When Cl segregated at the Σ9 (114)[1-10] symmetric tilt grain boundary in bcc W (one solute atom per 0.85 nm²) is calculated with r²SCAN (remark: this method missed its lab check), the solute segregation energy to the lowest-energy site from a substitutional site in bulk W (negative if bound) is -3.21 eV.